crystal, symmetry, case, method, remark, result, expt.
monoclinic HfZrO4, No. 4, -, DD-RSH-CAM with spin-orbit coupling, -, computed energy band gap 6.65 eV, -
trigonal Ta2Nb2C3As2, No. 164, -, r2SCAN meta-GGA, -, D_calc 10.13 g/cc; decomposition energy ΔEd (compound minus competing phases) 135 meV/atom; crystal binding energy relative to isolated atoms 6.91 eV/atom; total density of states (TDOS) at EF 0.54 per eV per atom, -
orthorhombic UZr2C3, No. 70, "neutral C monovacancy (VC), C-rich", r2SCAN meta-GGA, -, E_f 1.92 eV, -
orthorhombic LiSiAsTe, No. 29, -, r2SCAN meta-GGA, -, G 14 GPa; E 36 GPa, -
rhombohedral ScIn2GaO6, No. 146, -, r2SCAN meta-GGA, -, Eb (hydrogenic donor) 23.5 meV; donor Bohr radius 20.6 angstrom; static dielectric constant for point-charge screening 14.8, -
tetragonal NbRh4Ge, No. 123, -, r2SCAN meta-GGA, -, D_calc 11.20 g/cc; decomposition energy ΔEd (compound minus competing phases) 90 meV/atom; crystal binding energy relative to isolated atoms 5.83 eV/atom; total density of states (TDOS) at EF 0.64 per eV per atom, -
trigonal HfGe2O6, No. 162, -, DFT (PBEsol), -, heat of formation -2.33 eV/atom, -
RbAgHfTe2S, P21/m, -, r2SCAN meta-GGA, -, computed min. direct gap 0.42 eV, -
triclinic AgGaSi3H2Br2Cl, No. 2, -, r2SCAN meta-GGA, -, mean atomic volume 22.1 Å³ per atom, -
tetragonal YCu16In8B7Se32, No. 81, temperature: 300, r2SCAN meta-GGA, -, "c-axis phonon thermal conductivity κph at T = 300 K (Boltzmann transport equation, r²SCAN meta-GGA) 1.01 W m-1 K-1", -
monoclinic CuAl3Si2O9, No. 8, -, r2SCAN+U+rVV10, -, D_calc 3.54 g/cc; decomposition energy ΔEd (compound minus competing phases) 89 meV/atom, -
rhombohedral CrTiN2, No. 166, -, r2SCAN meta-GGA, -, largest atomic magnetic moment 2.23 μB; μ0M 0.65 T; unsigned degree of spin polarisation at EF 81 %; ferromagnetic stabilization energy relative to the lowest competing magnetic order 133 meV per magnetic atom, -
ZrSn2, Fddd, -, HSE06 hybrid DFT, -, heat of formation -0.48 eV/atom, -
trigonal Sc6Ti3C8, No. 162, -, r2SCAN meta-GGA, -, mean atomic volume 12.6 Å³ per atom, -
triclinic ZnFe2(SeO4)4, No. 2, -, r2SCAN+U, -, heat of formation -1.02 eV/atom, -
galena (PbS), -, -, vdW-DF3-opt2, -, computed min. direct gap 0.37 eV, "smallest direct gap 0.41 eV (rocksalt, 300 K)"
orthorhombic Pt3Sn2, No. 72, -, r2SCAN meta-GGA, -, D_calc 14.39 g/cc; decomposition energy ΔEd (compound minus competing phases) 105 meV/atom; crystal binding energy relative to isolated atoms 5.13 eV/atom; total density of states (TDOS) at EF 0.36 per eV per atom, -
Os4HgSb12, Im-3, -, r2SCAN meta-GGA, -, computed energy band gap 0.00 eV, -
cubic Mg3Co2, No. 213, -, r2SCAN meta-GGA, -, D_calc 4.06 g/cc; decomposition energy ΔEd (compound minus competing phases) 100 meV/atom; total density of states (TDOS) at EF 0.48 per eV per atom, -
tetragonal Mg3ZnO4(112) surface, No. 139, -, the study of adsorption in HSE06+D4 (starting from r2SCAN's structures), -, E_ads(H) from HSE06+D4 -0.10 eV, -
tetragonal RuTaO4, No. 109, neutral O monovacancy (VO), r2SCAN meta-GGA, -, vacancy-induced change in total magnetic moment 0.00 μB, -
La2Gd4O9, C2/m, -, HSE06 hybrid DFT, -, computed min. direct gap 5.24 eV, -
YCd2AsSe2, P-3m1, -, r2SCAN+rVV10, -, D_calc 5.51 g/cc; decomposition energy ΔEd (compound minus competing phases) 29 meV/atom; crystal binding energy relative to isolated atoms 3.65 eV/atom, -
ReAs2, P63/mmc, face: (0 0 1), "r2SCAN, with faces that a learned potential relaxed and DFT didn't", -, "nanoparticle formation energy ΔEf at a size of 5 nm, using slab models relaxed only with a machine-learned interatomic potential 0.148 eV/atom", -
rhombohedral CaLaSb2(10-14) surface, No. 166, -, r2SCAN meta-GGA, -, E_vac − EF 4.49 eV, -
W2AlGeSi2, P4mm, -, r2SCAN meta-GGA, -, heat of formation -0.18 eV/atom, -
tetragonal CsHf2Ta5Bi, No. 129, -, r2SCAN+rVV10, -, heat of formation -0.09 eV/atom, -
AcRhSi3, C2/m, -, r2SCAN meta-GGA, -, compression modulus 112 GPa, -
Na2W2O7, P21/c, -, HSE06 hybrid DFT, -, computed min. direct gap 4.26 eV, -
triclinic CaPd2O5, No. 2, He interstitial (He_i), r2SCAN meta-GGA, in a cell of 16 atoms, He binding energy (one added atom) -0.43 eV; volume occupied by a single inserted He atom 3.4 Å^3, -
CdTe, -, -, QSGW, -, Eg^dir (QSGW) 2.04 eV, band gap 1.45 eV (bulk)
monoclinic Zn2Be4SeS5, No. 8, -, "HSE06 with spin-orbit coupling where it matters, averaged at 300 K, over all directions", -, avg. mh* at the HSE06 level 0.55 m_0, -